{"compound": "C16H16O14U", "space_group": "#2", "method": "r2SCAN+rVV10", "first-neighbor distance r(H–O) [angstrom]": 0.97, "first-neighbor distance r(H–C) [angstrom]": 1.08, "first-neighbor distance r(C–O) [angstrom]": 1.24, "nearest-neighbour spacing d(C–C) [angstrom]": 1.38, "first-neighbor distance r(U–O) [angstrom]": 1.79}
{"compound": "Rh3Fe2Mn", "space_group": "#123", "method": "DFT-r2SCAN", "first-neighbor distance r(Fe–Rh) [angstrom]": 2.56, "first-neighbor distance r(Mn–Rh) [angstrom]": 2.66}
{"compound": "Al7Ag", "space_group": "#69", "method": "DFT-r2SCAN", "nearest-neighbour spacing d(Al–Al) [angstrom]": 2.79, "first-neighbor distance r(Ag–Al) [angstrom]": 2.83}
{"compound": "Li3AsSe4", "space_group": "#31", "method": "DFT-r2SCAN", "first-neighbor distance r(As–Se) [angstrom]": 2.32, "first-neighbor distance r(Li–Se) [angstrom]": 2.51}